Within DFT (r2SCAN), tetragonal MgTa₂Sn (P4/mmm, no. 123) (at the lattice parameters of MgZr₂Sn) is found to have a density of states N(E) averaged over approximately E_F ± 0.2 eV of 0.523 states/eV per atom, a ⟨v_F⟩ of 4.532 10⁵ m/s, a direction-averaged ω_p of 4.215 eV, a ħω_p,ab of 3.871 eV, a Drude ħω_p (c-axis component) of 4.829 eV and a ρ_0λ averaged over transport directions of 16.73 10⁻¹⁶ Ω m².

Within r2SCAN+D4, AsP (P-3m1) (at 4 GPa) is found to have a density of states N(E) averaged over approximately E_F ± 0.2 eV of 0.147 states/eV per atom.

tetragonal LaRhGe (P4/nmm, no. 129) was studied in DFT (PBEsol), where its density of states N(E) averaged over approximately E_F ± 0.2 eV equals 0.930 states/eV per atom, its polycrystalline shear modulus in the Voigt-Reuss-Hill approximation equals 36.21 GPa, its Young's modulus E in the Hill approximation equals 93.28 GPa, its second-order elastic constant C11 equals 140.7 GPa, its second-order elastic constant C12 equals 64.64 GPa and its second-order elastic constant C13 equals 48.88 GPa.

BaAu2Si (Pmmn) was studied in mBEEF, where its density of states N(E) averaged over approximately E_F ± 0.2 eV equals 0.509 states/eV per atom.